Simulation summary

r2SCAN meta-GGA run on TiO2 in Pbca, (211) facet finished: γ_surf = 1.08 J/m2; vs expt.: TiO2 (rutile, P42/mnm): mean surface energy = 2.2 J/m² (surface enthalpy)
the study of doping limits (r²SCAN+rVV10, against HSE06's band edges) run on LiSbS2 in Pnma finished: n-type Fermi-level pinning position below the conduction band edge = 0.52 eV
HSE06 hybrid DFT run on K2SrO2 in Pbcn finished: heat of formation = -1.62 eV per atom
r2SCAN meta-GGA run on KNb2O5 in Pnma finished: volume per atom = 14.9 Å³ per atom
r2SCAN meta-GGA run on In2Mo5O10 in P-1 finished: modulus of rigidity (G) = 32 GPa, elastic modulus = 84 GPa
r2SCAN meta-GGA run on KVO3 in Pbcn finished: ρ = 2.70 g/cm^3, energy above the convex hull of competing phases = 9 meV/atom, cohesive energy E_c = 5.34 eV per atom; vs expt.: KVO3 (orthorhombic, Pbcm): density = 2.848 g/cm³ (calculated from measured cell, X-ray density)
r²SCAN+U run on V9SiO25 in P-1 finished: volume per atom = 12.5 Å³ per atom
r2SCAN meta-GGA run on CuTcO4 in Cmcm, (112) facet finished: E_ad of H2O on a metal(loid) cation = -0.64 eV, E_ad of NH3 on a metal(loid) cation = -1.09 eV, relative energy of adsorption ΔE_ad(H2O) − ΔE_ad(NH3) at a surface metal or metalloid ion = 0.45 eV
r²SCAN+rVV10 run on Sr24YSi7O8 in Pm finished: volume per atom = 26.1 Å³ per atom
r2SCAN meta-GGA run on L12 YAl3 finished: average energy of a set of vacancies = 1.30 eV
r²SCAN+rVV10 run on RbCdBrCl2 in P4/mbm, (102) surface finished: γ_surf = 0.33 J/m2
r²SCAN+rVV10 run on AgMgInSe3 in Cm finished: modulus of rigidity (G) = 13 GPa, elastic modulus = 37 GPa